{"compound": "2H-MoTe2", "space_group": "P63/mmc", "system": "Pb on Mo's site", "method": "DD-RSH-CAM", "remark": "this charge state isn't settled", "distance between Pb and its nearest neighbor Te in the -2 charge state [Å]": 2.96, "off-center displacement of Pb (charge state -2) [Å]": 0.11}
{"compound": "cubic TeZn", "system": "Pb_Zn", "method": "r2SCAN+rVV10", "distance between Pb and its nearest neighbor Te in the +2 charge state [Å]": 2.85, "off-center displacement of Pb (charge state +2) [Å]": 0.12}